First-principles data

formula  space group  system  method  remark  result
MoCl5 adsorbed on Mo(110) precovered with 6.2 O per nm²  -  1.12 nm² cell  rev-vdW-DF2  the layer rearranges into a higher form than its reference, and a lower one may exist; it may split as it lands  shortest bond from adsorbate Mo to surface Mo 2.73 Å; shortest bond from adsorbate Cl to surface Mo 2.44 Å; longest Mo-Cl bond length within the adsorbate 2.56 Å
AlSb  F-43m  300 K, relaxation-time approximation  HSE06 (partly with r2SCAN force constants) + Boltzmann transport (3- and 4-phonon and isotope scattering)  -  phonon frequency (below which 10% of the heat is carried) 0.70 THz; phonon frequency (below which 50% of the heat is carried) 2.0 THz; phonon frequency (below which 90% of the heat is carried) 3.2 THz
aqueous cleavage of the Si-Si bond of SiH3-SiH3 (a cluster model of silicon) by water (helped by F⁻)  -  3 further explicit waters, etchant at 1 mol/L, direct path with no adduct  PBE0-D3(BJ)/SMD//B3LYP-D4  this method missed its lab check  Gibbs energy of the reactant complex relative to the separated reactants (25 °C) 31.2 kJ/mol; Gibbs energy of the intermediate relative to the separated reactants (with the bond broken and a new group on the center, 25 °C) 86.2 kJ/mol; Gibbs energy of the second transition state relative to the separated reactants (3 H transfers, 25 °C) 87.3 kJ/mol; Gibbs energy of the product complex relative to the separated reactants (25 °C) -35.7 kJ/mol
bare (110) face of tungsten  -  reaction Hf(NEtMe)4 → Hf(NEtMe)3* + NEtMe* (Hf(NEtMe)4 = tetrakis(ethylmethylamido)hafnium) at a full inhibitor layer of ethanol (bound by EtOH → C2H5O* + ½ H2; 6.7 per nm²), less one molecule per cell,, 1.48 nm² cell  optB88-vdW//r2SCAN+rVV10  not checked against measurements; a product has no bond to the surface, and might desorb; the reference layer relaxed to a lower form  reaction energy (from the separated reactants to the adsorbed products) 1.41 eV
Si36N22C28H54 model of a-SiCN:H at 39 at% H  -  reaction Si-C + CH3OH → Si-OCH3 + H-C of one molecule with one Si-C bond, at one 1.89 Å bond picked as typical, with the attacked Si bonded to 3 N and 1 C, and the leaving C to 2 H and 2 Si at angles of 107°, 110° and 115° to the bond  r2SCAN+rVV10  barely checked against measurements; the glass is a bond-switching model; probably about 0.2 eV too low, to judge by coupled cluster on molecules  transition-state energy (relative to the free gas and the empty glass) 2.55 eV; activation barrier (from the molecule's lowest state beside the bond) 3.17 eV
amorphous-phase Ga2O3  -  H atom (neighbours Ga at 1.59 Å (which has 3 O), Ga at 2.02 Å (4 O); nearest O at 2.73 and 2.74 Å) at an O vacancy holding two H (charge +1; as one H on metal and a hydroxyl; the missing O was bonded to 3 Ga; nearest metals Ga at 1.9 Å, Ga at 1.9 Å, Ga at 2.5 Å, Ga at 3.3 Å and Ga at 3.5 Å)  r2SCAN  not checked against measurements; a learned potential made the glass; this form is never the stable one in HSE06  isotropic ¹H hyperfine coupling 4.9 MHz; principal ¹H hyperfine value (smallest in size) 0.7 MHz; principal ¹H hyperfine value (middle in size) 1.1 MHz; principal ¹H hyperfine value (largest in size) 12.8 MHz
scandium-doped tetragonal ZrO2 (space group P42/nmc) with Sc on 6.25% of its cation sites and compensating vacancies on 1.56% of its O sites  -  clamped to the polar phase's (111) plane at 0% biaxial strain, in its own lowest orientation, one quasi-random Zr30Sc2O63 cell  r2SCAN+rVV10  not checked against measurements  calculated band gap (counting any defect levels) 4.5 eV
oxidation of the Ge–Si bond in the SiGe cluster model Ge(SiH3)(OH)2-SiH3 by H2SO5 in aqueous solution  -  3 further explicit waters, etchant at 1 mol/L, its parts already together, multistep oxidation  r2SCAN-D4/SMD//B3LYP-D4  this method missed its lab check  Gibbs energy of the reactant complex relative to the separated reactants (25 °C) 0.2 kJ/mol; Gibbs energy of the first transition state relative to the separated reactants (Ge-O forms and H transfer, 25 °C) 33.2 kJ/mol; Gibbs energy of the intermediate relative to the separated reactants (adduct, 25 °C) 6.5 kJ/mol; Gibbs energy of the second transition state relative to the separated reactants (Si-O forms, Ge-Si breaks, O-O breaks and H transfer, 25 °C) 51.3 kJ/mol; Gibbs energy of the product complex relative to the separated reactants (25 °C) -447.6 kJ/mol
amorphous HfO2 with 6.7 OH/nm²  -  (cyclopentadienyl)tris(dimethylamido)hafnium adsorbed on a full inhibitor layer of pivalic acid (bound by tBuCOOH + OH* → C5H9O2* + H2O; 3.3 per nm²), 1.19 nm² cell  transition-state theory on ωB97M-V//r2SCAN+rVV10  not checked against measurements; one patch of a glass that a learned potential made; with estimated vibrations  log10 of the rate constant of molecular desorption in s⁻¹ (150 °C) 11.3; log10 of the rate constant of molecular desorption in s⁻¹ (250 °C) 12.8
amorphous Ta2O5 with 4.7 OH/nm²  -  Mo(CO)6 adsorbed, 1.27 nm² cell, gas at 10 Pa  transition-state theory on HSE06-D3(BJ)//r2SCAN+rVV10  not checked against measurements; one patch of a glass that a learned potential made; the slab has a lower form  log10 of the equilibrium fractional coverage by the intact molecule, ignoring reactions (250 °C) -4.6
native copper oxide modeled as Cu2O(100) with 5.6 bridging OH nm⁻²  -  tricarbonyl(trimethylenemethane)ruthenium adsorbed on a full inhibitor layer of bis(dimethylamino)dimethylsilane (bound by SiMe2(NMe2)2 + H* → SiC4H12N* + C2H7N; 1.4 per nm²), less one molecule per cell,, 1.43 nm² cell, gas at 10 Pa  transition-state theory on rev-vdW-DF2//r2SCAN+rVV10  not checked against measurements; with estimated vibrations  log10 of the equilibrium fractional coverage by the intact molecule, ignoring reactions (250 °C) -9.0
the gas-phase dissociation RhOF⁻ → RhF + O⁻  -  -  ωB97M-V//ωB97X-D3(BJ)  not checked against measurements; unsure, as CCSD(T) disagrees  dissociation energy at 0 K 5.15 eV
oxygen vacancy near the a-HfO2/a-In2O3 interface  -  0.5 Å into the amorphous In2O3 from interface 2, total charge +1, reaction: H in the O vacancy → the vacancy + H on a nearby anion  HSE06  one path at one site in one model; an end point may not be fully relaxed; may include a change elsewhere in the stack; the products have a lower arrangement; not checked against measurements  reverse barrier 0.73 eV; reaction energy (final less initial state) 0.28 eV
amorphous In-Ga-Zn-O (In:Ga:Zn = 2:2:1)  -  O atom (neighbours Ga at 1.83 Å (which has 4 O), In at 2.20 Å (6 O), In at 2.27 Å (6 O); H at 2.10 Å; 2.1 Å from the defect) at interstitial H (charge 0; as H on metal; nearest metals In at 2.3 Å, Ga at 2.3 Å, In at 2.4 Å, Ga at 2.4 Å and Ga at 2.9 Å)  HSE06 on r2SCAN geometries  a learned potential made the glass; this form is never the stable one in HSE06  net s spin on the atom (in its PAW sphere) 0.008 electrons; net p spin on the atom (in its PAW sphere) 0.103 electrons
loss of one H atom from adsorbed CH3CH2CH2 to the surface, forming CH3CHCH2* and H*, on Si-terminated TaSi2(10-12)  -  -  optB88-vdW//rev-vdW-DF2  the same calculation in rev-vdW-DF2 missed its lab check  activation barrier from the adsorbed reactant 1.14 eV
the aqueous conversion of [Ti(C6H6NO6)(OH)(H2O)] (distorted octahedral, singlet, ligand bound by 1 amine N and 3 carboxyl O) to [Ti(C6H6NO6)(OH)(H2O)2] (pentagonal bipyramidal, singlet, ligand bound by 1 amine N and 3 carboxyl O)  -  balanced by liquid water; ligand, in any protonation state: nitrilotriacetate  r2SCAN-D4/SMD//B3LYP-D4 with no outer waters  not checked against measurements  standard Gibbs energy change at 25 °C 14.0 kJ/mol
fifth transition state in the aqueous cleavage of the Si-N bond of Si(NH2)2-NH in the ring Si(NH2)2NH(SiH2NH)2 (a cluster model of silicon nitride) by acid hydrolysis with H3O⁺  -  3 further explicit waters, etchant at 1 mol/L, associative path; at this point: H transfer  ωB97M-V/SMD//B3LYP-D4  -  Si-N Wiberg bond order (bond to the leaving group) 0.45; intrinsic atomic orbital charge on the central Si 1.75 e; intrinsic atomic orbital charge on the leaving N -0.96 e
initially clean MgO(100) with 2.8 adsorbed HF molecules per nm²  -  removal of one surface atom as MgF2(g), 1.41 nm² cell  r2SCAN+rVV10  not checked against measurements; a rebuilt layer, which a real surface needn't reach; an upper bound  removal energy (at the easiest site found, with any ligands taken from the surface) 4.41 eV
O in place of one Si atom 2.1 Å below the Ru/Si-terminated CsCl-type RuSi(110) surface  -  O relaxes off the site  rev-vdW-DF2  this method missed its lab check on pure metals; metastable, as the impurity lies over 1 eV lower away from the site  substitution energy (O taken from gaseous H2O minus H2, Si returned to solid Si) 4.17 eV; segregation energy (from the like site 4.2 Å deep, negative if this site is favored) 0.71 eV
gas-phase reaction MnI2⁻ → MnI + I⁻  -  -  ωB97M-V//ωB97X-D3(BJ)  not checked against measurements  dissociation energy at 0 K 2.17 eV
the gas-phase dissociative electron attachment e⁻ + Sn(OH)(OiPr) → Sn(OH)⁻ + OiPr  -  -  ωB97M-V//ωB97X-D3(BJ)  not checked against measurements  thermochemical threshold energy at 0 K 2.77 eV
F on O's site in amorphous In-Ga-Zn oxide (In:Ga:Zn = 2:1:3)  -  at an O site originally bonded to Zn at 1.98 Å, Zn at 2.02 Å, In at 2.07 Å, In at 2.23 Å, Fermi level at the conduction band minimum, against ½F2 and ½O2  HISS  a learned potential made the glass; not checked against measurements; one site in one model  formation energy (charge +1) -0.40 eV
MnP-type ZrTe  -  r2SCAN structure, axes b < c < a  PBEsol + Boltzmann transport with a constant mean free path  the same calculation in r2SCAN missed its lab check  ordinary weak-field Hall coefficient at 295 K (negative if electron-like) (field along a) -18.9 ×10⁻¹⁰ m³/C; ordinary weak-field Hall coefficient at 295 K (negative if electron-like) (field along b) 7.63 ×10⁻¹⁰ m³/C; ordinary weak-field Hall coefficient at 295 K (negative if electron-like) (field along c) -19.2 ×10⁻¹⁰ m³/C; ordinary weak-field Hall coefficient at 295 K (negative if electron-like) (averaged over directions) -10.2 ×10⁻¹⁰ m³/C
Ru(0001) + 4.0 O/nm² (adsorbed on the bare surface)  -  reaction 1/2 O2(g) → O(surface), 0.76 nm² cell  rev-vdW-DF2//r2SCAN+rVV10  r2SCAN+rVV10 missed its lab check  mean reaction energy (from zero up to this coverage) -3.14 eV; mean reaction energy (from 1.3 per nm² up to this coverage) -3.15 eV
gas-phase dissociative electron attachment e⁻ + SiMeF2 → SiMeF⁻ + F  -  -  B2GP-PLYP-D3(BJ)//ωB97X-D3(BJ)  not checked against measurements  thermochemical threshold energy at 0 K 4.87 eV
isolated neutral Se–Rh atom pair  -  lowest electronic state found, relative to the separate atoms  scalar-relativistic Hartree-Fock  not checked against measurements  interaction energy (1.3 Å apart) 42.59 eV; interaction energy (1.4 Å apart) 26.70 eV; interaction energy (1.5 Å apart) 16.65 eV; interaction energy (1.6 Å apart) 10.24 eV; interaction energy (1.8 Å apart) 3.400 eV; interaction energy (2 Å apart) 0.551 eV
the first transition state in the aqueous oxidation of the Si-Si bond of SiH3-SiH3 (a cluster model of silicon) by H2O2  -  3 further explicit waters, etchant at 1 mol/L, multistep oxidation; at this point: Si-O forms and 2 H transfers  ωB97M-V/SMD//B3LYP-D4  -  Si-Si Wiberg bond order (bond to the leaving group) 0.99; intrinsic atomic orbital charge on the central Si 0.47 e; intrinsic atomic orbital charge on the leaving Si 0.35 e; Si-O Wiberg bond order (forming bond) 0.23
zinc blende GaAs  F-43m  Li_i, in its lowest form at each charge  r2SCAN  -  isotropic principal value of the elastic dipole (positive if it expands the crystal) (charge +1, Fermi level at the valence band top) 4.3 eV
diamond cubic Si  -  Nb_Si, in its lowest form at each charge  HSE06  -  change in formation energy at a hydrostatic volume change of -1.5% (charge -1, Fermi level at the valence band top) 91 meV; change in formation energy at a hydrostatic volume change of +1.5% (charge -1, Fermi level at the valence band top) -91 meV; change in formation energy at -2% biaxial strain in the (001) plane in the most favourable orientation (charge -1, Fermi level at the valence band top) 28 meV; change in formation energy at +2% biaxial strain in the (001) plane in the most favourable orientation (charge -1, Fermi level at the valence band top) -341 meV; change in formation energy at -1% strain under uniaxial stress along [110] in the most favourable orientation (charge -1, Fermi level at the valence band top) -42 meV; change in formation energy at +1% strain under uniaxial stress along [110] in the most favourable orientation (charge -1, Fermi level at the valence band top) -79 meV
the gas-phase dissociation IrO2F2⁺ → IrO2F + F⁺  -  -  ωB97M-V//ωB97X-D3(BJ)  not checked against measurements; unsure, as CCSD(T) disagrees  dissociation energy at 0 K 8.65 eV
reaction TiNCl* + H* → TiN* + HCl* on N/Ti-terminated TiN(100)  -  -  rev-vdW-DF2  this method missed its lab check; freeing the products takes more than this barrier; a lower minimum lies just before the saddle; only an estimate, as no saddle converged; a reactant or product has no intact minimum  activation barrier from the separately adsorbed reactants 2.05 eV
the gas-phase reaction W(O)Me4 → W(O)Me3 + Me  -  -  a collision-limit estimate on ωB97M(2)//PBE0-D3(BJ)  not checked against measurements  log10 of an upper bound on the high-pressure rate constant in s⁻¹ (200 °C) -2.1; log10 of an upper bound on the high-pressure rate constant in s⁻¹ (300 °C) 1.7; log10 of an upper bound on the high-pressure rate constant in s⁻¹ (400 °C) 4.3